{"formula": "CsSrBr3 (cesium strontium bromide)", "sg": "Pnma", "xc": "PBEsol", "theoretical smallest direct gap [eV]": 4.615}
{"formula": "ordered ZnS0.8Te0.2", "sg": "I-4m2", "xc": "PBEsol", "formation energy per atom [eV atom⁻¹]": -0.70}
{"formula": "Mg3ZnSi4N8", "sg": "P1", "xc": "PBE", "formation energy per atom [eV atom⁻¹]": -1.09}
{"formula": "Li2In2TaNb3N8", "sg": "C222", "xc": "r²SCAN", "remark": "doubtful: it includes the strain energy of another functional's geometry", "energy relative to the composition-weighted average of LiInTa2N4 and LiInNb2N4 in their I-4m2 forms [meV/atom]": -14.49}
{"formula": "HfWCN", "sg": "P3m1", "case": "(11-20) face, 5.9 Å thick film", "xc": "LDA", "D(E) averaged from about 0.2 eV below to about 0.2 eV above EF [states/eV per atom]": 0.540}
{"formula": "PtPdSi2 (platinum palladium silicide)", "sg": "Pmn2_1", "case": "(100) face, 7.1 Å thick film", "xc": "PBEsol", "average distance from each atom to its closest neighbor [Å]": 2.376, "film thickness measured between the outermost atomic centers [Å]": 5.238, "minimum interatomic distance [Å]": 2.341}
{"formula": "ordered Ge1.5Si1.5N4", "sg": "R3", "case": "Hf substituting for Si, 1 out of 6", "xc": "revTPSS", "theoretical maximum bandgap in the neighbourhood of the Fermi energy [eV]": 2.461, "theoretical HOMO-LUMO energy gap ΔEHL [eV]": 2.461}
{"formula": "FeCo2Ni", "sg": "P4/mmm", "case": "(110) surface, 5.2 Å film", "xc": "PBEsol", "γ_surf [J m-2]": 2.83}
{"formula": "Ga4TeS3Se2", "sg": "P1", "xc": "MACE-MPA-0 (machine-learned potential)", "Voigt–Reuss–Hill shear modulus [GPa]": 19.32, "aggregate Young's modulus Y (VRH) [GPa]": 48.01, "frequency of the highest optical mode at Γ in the computed cell [cm⁻¹]": 311.1, "energy relative to the composition-weighted average of Ga2S2Se and Ga2Te2Se in their Cc forms [meV/atom]": 31.06, "Poisson's ratio (Voigt–Reuss–Hill average)": 0.243, "speed of sound (longitudinal, polycrystalline) [km s⁻¹]": 3.660}
{"formula": "TaWN2 (tantalum tungsten nitride)", "sg": "P3m1", "xc": "PET-OMat-S (machine-learned potential)", "mean atomic volume [A^3/atom]": 12.6}
{"formula": "alpha-quartz silica", "case": "(0001) face, 9.1 Å thick film", "lab value": "SiO2 (amorphous): ionisation energy 9.4 eV", "xc": "PBE+D3", "VBM depth below vacuum [eV]": 8.39}
{"formula": "Cd2Hg3Se2Te3", "sg": "Cm", "xc": "r²SCAN", "minimum interatomic distance [Å]": 2.657}